formula & space group & case & method & average volume per atom [Å3/atom] \\
\hline
Ge2 Hf1 Si2 Ti2 Zr1 & No. 6 & - & r²SCAN & 16.6 \\
NbZrO4 & P4/mmm & +1.2% uniaxial strain along [110] & MACE-MPA-0 (machine-learned potential) & 11.1 \\